Formula  Case  Theory  Remark  Electromechanical coupling kt² [%]
wurtzite-phase Zn0.67Mg0.33O in which sulfur occupies 8.33% of the anion positions  cell and ions relaxed to zero stress, single Zn32Mg16O44S4 SQS cell  GGA-PBEsol  not checked against measurements  10.2
wurtzite-structure AlN containing 25 at.% strontium and 25 at.% tin relative to total cations  cell and ions relaxed to zero stress, single Al24Sr12Sn12N48 SQS cell  r²SCAN  the same calculation in r2SCAN+rVV10 missed its lab check; the gap is narrow, which makes responses unsure  6.6
wurtzite-structure ZnO containing 16.7 at.% sodium and 16.7 at.% indium relative to total cations  cell and ions relaxed to zero stress, single Zn32Na8In8O48 SQS cell  r2SCAN+rVV10  not checked against measurements; the gap is narrow, which makes responses unsure  20.5
wurtzite-structure GaN containing 4.17 at.% calcium and 4.17 at.% germanium relative to total cations  cell and ions relaxed to zero stress, single Ga44Ca2Ge2N48 SQS cell  LDA  not checked against measurements  1.9
wurtzite-structure GaN containing 8.33 at.% lithium and 16.7 at.% zirconium relative to total cations  cell and ions relaxed to zero stress, single Ga36Zr8Li4N48 SQS cell  GGA-PBEsol  not checked against measurements  9.7
Ce-doped wurtzite ZnO with Ce on 2.08% of cation sites and charge-compensating vacancies on 2.08% of cation sites  cell and ions relaxed to zero stress, single Zn46CeO48 SQS cell  r²SCAN  not checked against measurements  8.2